DFT results

Formula	Symmetry	Case	Functional	Result
Sr2AgMg	Amm2	-	r2SCAN+D3(BJ)	N(E) within ~0.2 eV of E_F 0.718 states/eV per atom; average electron speed at the Fermi level 4.543 10⁵ m/s
ScGe (scandium monogermanide)	Cmcm	-	WC	N(E) within ~0.2 eV of E_F 0.504 states/eV per atom; average electron speed at the Fermi level 4.474 10⁵ m/s
BiTeO	I4/mmm	on the lattice of BiSeO	BEEF-vdW	N(E) within ~0.2 eV of E_F 0.084 states/eV per atom
FePdPt2	P4/mmm	-0.75% uniaxial strain along [110]	PBEsol	N(E) within ~0.2 eV of E_F 1.073 states/eV per atom; maximum local spin moment 3.248 Bohr magnetons; strain-induced change in total energy 0.737 meV/atom; σ_uniaxial (tensile > 0) -2.285 GPa
Fe3Ni4Ga	P4/mmm	-	r2SCAN	N(E) within ~0.2 eV of E_F 0.531 states/eV per atom; spin polarisation of the electronic states near the Fermi level -49.37 %; maximum local spin moment 3.071 Bohr magnetons
Ti3HfCN3	I4mm	-	r2SCAN	N(E) within ~0.2 eV of E_F 0.340 states/eV per atom
InGa2BSb4	R3m	-	HSE06	N(E) within ~0.2 eV of E_F 0.037 states/eV per atom
Y2TeS	R3m	-	HSE06	N(E) within ~0.2 eV of E_F 0.140 states/eV per atom
MgZrPdAg	F-43m	-	mBEEF	N(E) within ~0.2 eV of E_F 0.710 states/eV per atom; average electron speed at the Fermi level 4.456 10⁵ m/s
Ta2AlC MAX phase	P6_3/mmc	-3% biaxial strain in the (11-20) plane	MS-PBEl	N(E) within ~0.2 eV of E_F 0.296 states/eV per atom; strain-induced change in total energy 31.66 meV/atom; average in-plane normal stress (+ tensile, − compressive) -12.23 GPa
LaRuAsO	P4/nmm	-	PBEsol+U	N(E) within ~0.2 eV of E_F 0.271 states/eV per atom
Ta3VMo2	P4/mmm	-	SCAN	N(E) within ~0.2 eV of E_F 1.018 states/eV per atom
La4SnGe3	Cm	-3% biaxial strain in the (010) plane, other dimensions held	PBEsol	N(E) within ~0.2 eV of E_F 0.908 states/eV per atom; strain-induced change in total energy 27.52 meV/atom; average in-plane normal stress (+ tensile, − compressive) -5.667 GPa
Ag2CuAsTe4	I-4	-	MS2	N(E) within ~0.2 eV of E_F 0.236 states/eV per atom
Sn2PbSi	P-6m2	-1% uniaxial strain along [0001]	PBEsol	N(E) within ~0.2 eV of E_F 0.206 states/eV per atom; strain-induced change in total energy 0.660 meV/atom; σ_uniaxial (tensile > 0) -0.734 GPa
Pd5Cd	P4/mmm	-	LDA	N(E) within ~0.2 eV of E_F 1.412 states/eV per atom